DFT results

| compound | symmetry | case | functional | remark | result |
|---|---|---|---|---|---|
| cubic perovskite CsYbCl₃ | Pm3̄m | +2.4% axial strain in the [110] direction | BLYP+D3(BJ) | - | energy relative to the unstrained cell 1.866 meV/atom; uniaxial stress, positive in tension 0.783 GPa |
| Ta2NbAsP2 | Amm2 | -1% uniaxial strain along [001] | MACE-MPA-0 (machine-learned potential) | - | energy relative to the unstrained cell 1.125 meV/atom; uniaxial stress, positive in tension -2.262 GPa |
| anatase-type zirconia | - | +2.4% biaxial strain parallel to (110) | MS-B86bl | - | energy relative to the unstrained cell 8.570 meV/atom; mean in-plane stress, positive in tension 4.082 GPa |
| InAl₃Ga₂N₆ | Cm | -1.5% biaxial strain parallel to (001) | PET-OMAD-S+D3(BJ) (machine-learned potential) | - | energy relative to the unstrained cell 6.554 meV/atom; mean in-plane stress, positive in tension -6.339 GPa |
| AlBN₂ | R3m | uniaxial strain ∥ [0001]: +1.6%, transverse dimensions constant | PBEsol | - | energy relative to the unstrained cell 4.244 meV/atom; uniaxial stress, positive in tension 10.40 GPa |
| Be₂HgZnSe₄ | Cm | +3.6% shear deformation between [100] and [010] | PBEsol | - | energy relative to the unstrained cell 2.132 meV/atom; shear stress 0.905 GPa |
| KLaTi₂O₆ | C2/m | -2% axial strain in the [010] direction | MACE-MPA-0 (machine-learned potential) | - | energy relative to the unstrained cell 2.953 meV/atom; uniaxial stress, positive in tension -2.747 GPa |
| rhombohedral lanthanum aluminate | R3̄c | +0.8% biaxial strain parallel to (101̄0) | PET-MAD-S 1.6 (machine-learned potential) | - | energy relative to the unstrained cell 1.505 meV/atom; mean in-plane stress, positive in tension 2.884 GPa |
| In₂GeTe | I4̄2d | (001) biaxial strain, ε_∥ = +1.6%, ε_⊥ = 0 | PBEsol | - | energy relative to the unstrained cell 4.563 meV/atom; mean in-plane stress, positive in tension 1.361 GPa |
| CsK₂ScP₂O₈ | P3̄m1 | uniaxial strain ∥ [112̄0]: +2.4%, transverse dimensions constant | PBEsol | - | energy relative to the unstrained cell 4.038 meV/atom; uniaxial stress, positive in tension 3.609 GPa |
| Be₂SnGeP₄ | I4̄ | -1.5% biaxial strain parallel to (001) | PET-OMat-S+D3(BJ) (machine-learned potential) | - | energy relative to the unstrained cell 3.797 meV/atom; mean in-plane stress, positive in tension -2.291 GPa |
| barium nickelate | P6₃mc | -1.5% axial strain in the [112̄0] direction | optB88-vdW | doubtful | energy relative to the unstrained cell 1.533 meV/atom; uniaxial stress, positive in tension -2.450 GPa |
| NiAg5 | Cmmm | +1.5% biaxial strain in the (001) plane | MACE-MPA-0 (machine-learned potential) | - | energy relative to the unstrained cell 1.576 meV/atom; mean in-plane stress, positive in tension 0.932 GPa |
| MoPt2 | Immm | -1.5% uniaxial strain along [100] | PET-OMat-S (machine-learned potential) | - | energy relative to the unstrained cell 3.246 meV/atom; uniaxial stress, positive in tension -4.578 GPa |
| chalcopyrite ZnGeSb₂ | - | +3% biaxial strain parallel to (001) | LDA | - | energy relative to the unstrained cell 12.32 meV/atom; mean in-plane stress, positive in tension 2.331 GPa |
| Si₅C₃ | I4̄2m | -1.5% axial strain in the [001] direction | Tersoff (force field) | - | energy relative to the unstrained cell 1.663 meV/atom; uniaxial stress, positive in tension -2.832 GPa |